RPBE on PBEsol geometries run on W (Im-3m), Ir on W's site at the 1/2⟨111⟩ edge dislocation, Burgers vector 1/2⟨111⟩, line along ⟨112⟩, glide plane (110), one defect per 7.7 Å of line (remark: the same calculation in r2SCAN missed its lab check) finished: Eb to the dislocation, positive if attractive = 1.46 eV
DFT-LDA run on polar orthorhombic (Pca21) Hf0.5Zr0.5O2 with La on 6.25% of the cation sites and compensating vacancies on 1.56% of the O sites, (001) film at -2% biaxial strain, one quasi-random Hf15Zr15La2O63 cell, uniform polarization reversal with the polar and spacer layers swapping roles (remark: not checked against measurements) finished: polarization switching barrier = 50.4 meV per formula unit, E_reversed − E_initial (dopants fixed in place) = 39.9 meV per formula unit, ferroelectric polarization Ps along c, half of the total reversal 2P_s = 52.8 μC/cm²
r²SCAN run on monoclinic hafnium oxide (P2_1/c, #14), migration of the He interstitial, path: the lowest for long-range travel within one plane, charge 0 (remark: not checked against measurements) finished: activation energy for migration under hydrostatic strain, volume change -1.5% = 1.814 eV, activation energy for migration under hydrostatic strain, volume change +1.5% = 1.642 eV, Em at -2% biaxial (001) in-plane strain = 1.888 eV, Em at +2% biaxial (001) in-plane strain = 1.511 eV, diffusion barrier under uniaxial [100] loading, strain -1% = 1.788 eV, diffusion barrier under uniaxial [100] loading, strain +1% = 1.685 eV
r²SCAN run on low-density amorphous InGaZnO4 (5.53 g/cm³), O atom (bonded to 1 In and 2 Ga at 1.85 to 2.15 Å), defect-free, quenched sample 3 (remark: such values missed their lab check; a learned potential made the glass) finished: nuclear quadrupole coupling constant C_Q of ¹⁷O = 5.47 MHz, quadrupole asymmetry parameter η = 0.42
LAK on r²SCAN geometries run on amorphous In-Zn oxide (In:Zn = 2:1), O atom (bonded to 3 In; 3.28 Å from the defect) at an O vacancy holding one H (charge +1; as H on metal; the missing O was bonded to 3 In; nearest metals In at 2.0 Å, In at 2.1 Å, In at 2.8 Å, In at 3.3 Å and In at 3.7 Å) (remark: such values missed their lab check; a learned potential made the glass) finished: nuclear quadrupole coupling constant C_Q of ¹⁷O = 3.85 MHz
rev-vdW-DF2 run on a parallel bilayer of H-WTe2 on H-MoTe2 sliding from AbA BcB to AbA CaC stacking, sites lettered from the bottom, anions in capitals, strained to a common lattice (remark: not checked against measurements; sensitive to the choice of valence shells) finished: interlayer binding energy Eb (AbA CaC stacking) = 22.64 meV/Å², E_barrier for sliding from AbA CaC = 23.23 meV per unit cell, E_barrier/area for interlayer sliding from AbA CaC = 2.157 meV/Å², sliding barrier (out of AbA BcB stacking) = 20.74 meV per unit cell, maximum shear stress along the interlayer sliding path out of AbA CaC = 530 MPa
r²SCAN+rVV10 run on single Sn atom on freestanding 1H-phase MoS2 monolayer with both S atoms removed from each of two neighbouring columns, where it lands (remark: this method missed its lab check) finished: magnitude of z relative to the sheet midplane = 2.37 Å
ωB97M-V/SMD//B3LYP-D4 with no outer waters run on [Co(CO3)(H2O)4] in aqueous solution, distorted octahedral, quartet, ligand bound by 2 O; ligand, in any protonation state: carbonate finished: Co partial atomic charge (IAO) = 1.40 e, q_IAO(CO3 ligand) = -1.74 e, average IAO charge per water ligand = 0.08 e, net atomic charge of the most positive H from IAO population analysis = 0.434 e, Co spin population = 2.77
r²SCAN run on V_O defect in amorphous In-Ga-Zn oxide, In/Ga/Zn = 1/3/6, mean over O sites bonded to 1 In + 2 Zn (remark: a learned potential made the glass; not checked against measurements) finished: energy offset from the mean O site, q = +2 = -0.32 eV
r²SCAN+rVV10 on rescaled PBEsol geometries run on cobalt disilicide, densely packed step exposing a triangular microfacet (step B) on the (111) facet, fluorite structure, unreconstructed, terrace ending in a whole Si-Co-Si layer, one layer high, from the vicinal (110) surface with terraces 4.3 Å wide, second lowest-energy edge termination in PBEsol at midway chemical potentials, whose least coordinated atom is Si with 3 neighbours, with 1 more Si atom per period than the crystal and its terraces would have (remark: such dipoles came out smaller than the few measured ones) finished: step-induced dipole moment μ per edge repeat (μ > 0 lowers the work function) = 0.106 D
CCSD(T)//ωB97X-D3(BJ) run on the gas-phase dissociative electron attachment e⁻ + YCl2(OEt) → YCl(OEt) + Cl⁻ (remark: not checked against measurements) finished: reaction threshold energy from thermochemistry at 0 K = 1.77 eV
r²SCAN molecular dynamics run on α-cristobalite SiO2(101) with 4.9 single silanols per nm², recoil ejection of Si(OH) from the surface, kick along the outward normal to the group Si(OH) as a whole, which has 3 Si-O bonds to the surface and whose Si lies 1.59 Å below the highest atom, 1.63 nm² cell at 0 K, one trajectory after a recoil of 25.19 eV finished: kinetic energy of Si(OH) along the surface normal at t = 5.23 fs = 22.18 eV, kinetic energy of Si(OH) along the surface normal at t = 10.66 fs = 16.55 eV, kinetic energy of Si(OH) along the surface normal at t = 17.54 fs = 10.91 eV, kinetic energy of Si(OH) along the surface normal at t = 25.41 fs = 7.57 eV, kinetic energy of Si(OH) along the surface normal at t = 34.8 fs = 5.54 eV, kinetic energy of Si(OH) along the surface normal at t = 45.87 fs = 4.28 eV
r²SCAN+rVV10//rev-vdW-DF2 run on Ni/Si-terminated NiSi(111) with adsorbed NH3 (remark: the same calculation in rev-vdW-DF2 missed its lab check on binding energies) finished: harmonic-oscillator adsorption free energy at 10 Pa, 200 °C = -0.23 eV, harmonic-oscillator adsorption free energy at 10 Pa, 300 °C = 0.00 eV, harmonic-oscillator adsorption free energy at 10 Pa, 400 °C = 0.22 eV
rev-vdW-DF2 run on Hf in place of one Si atom 1.9 Å below the Si-terminated TaSi2(10-12) surface (remark: this method missed its lab check on pure metals) finished: substitutional formation energy E_form (Hf supplied by solid hafnium, Si removed to solid silicon) = 1.71 eV, segregation energy ΔE_seg referenced to a like site 4.2 Å beneath the surface (negative values favour this site) = 0.18 eV
one-shot HSE06 on r²SCAN+rVV10 orbitals and geometries run on freestanding ZnO thin film with (0001) orientation and 6 cation layers derived from the wurtzite structure (P63mc), 2×2 cell, with 2 × (NH2⁻ added on the positive face and H⁺ added on the negative face) per 36 Å² cell (remark: not checked against measurements; sensitive to the arrangement of H; the k-mesh can miss a band edge) finished: bulk-referenced electron affinity (positive polarization face) = 3.13 eV, bulk-referenced electron affinity (negative polarization face) = 3.33 eV
r²SCAN run on O-O dimer formed by self-trapped holes (peroxide, defect charge +2) in an amorphous oxide with cation ratio In:Ga:Zn = 1:3:2, on atoms within a few Å of an O site at the top of the valence band, originally bonded to Ga at 1.82 Å, Zn at 1.91 Å, Zn at 2.07 Å (remark: a learned potential made the glass; not checked against measurements, and a related check on crystals missed; one site in one model; the holes would rather be in the valence band) finished: (2+/0) CTL below the CBM = 1.92 eV, (2+/0) CTL above the VBM = -0.15 eV